Simulation summary

| crystal | symmetry | measured | method | E_f [eV/atom] |
|---|---|---|---|---|
| TaCd2LuO6 | #146 | - | r²SCANh | -2.6 |
| Hg3AsSe4I | #186 | - | r²SCAN+D4 | -0.1 |
| NiB | #62 | NiB (orthorhombic, Cmcm): formation enthalpy = -46.4 kJ/mol (298 K) | GGA-PBE | -0.2 |
| Cu6Na2S5 | #119 | - | r²SCAN | -0.5 |
| LuFeO4H2 | #9 | - | r²SCAN+U | -2.1 |
| SrPdSi3 | I4mm | - | r²SCANh | -0.5 |
| Lu3ScO6 | R-3 | - | r²SCAN | -3.9 |
| CrCaB2O5 | #2 | - | r²SCAN+U+rVV10 | -2.7 |
| LiAlS2O8 | #5 | - | HSE06 | -1.9 |
| SrCaPb | P4/nmm | - | r²SCAN | -0.7 |
| Au3Mn4Y | #123 | - | r²SCAN | -0.5 |
| Au4CaLi2 | #139 | - | r²SCAN | -0.6 |